Task: estimate the optB88-vdW result for GePtSiZr (space group Pmn2_1, #31) (remark: doubtful: it includes the strain energy of another functional's geometry).
Answer: mixing energy relative to ZrPtSi2 and ZrPtGe2 in the Pmn21 structure 4.216 meV per atom